Calculated properties

DFT-HSE06 predicts that Al on Hf's site next to La on Hf's site in monoclinic HfO2 in P21/c (charge -1, spin 1/2, about C1 symmetry, nucleus: Hf with 7 O at 2.06 to 2.21 Å, 3.06 Å from the atom with the most spin) (remark: this charge is never the stable one) has a net unpaired spin inside the atomic Voronoi polyhedron of -0.006 electrons and an integrated d spin density inside the atomic PAW sphere of -0.005 electrons.
r2SCAN on HSE06 geometries predicts that vanadium substituting for Si neighboring F substituting for C in 4H-CSi (4H polytype, charge +1, spin 3/2, on the hexagonal site of C and the quasi-cubic site of Si, about C1 symmetry, nucleus: F with 2 Si at 1.91 Å and 1 V at 2.05 Å, part of the defect, 2.05 Å from the atom with the most spin) (remark: this charge is never the stable one; a state with opposed spins is lower; the ground state is unsure) has a net unpaired spin inside the atomic Voronoi polyhedron of 0.146 electrons.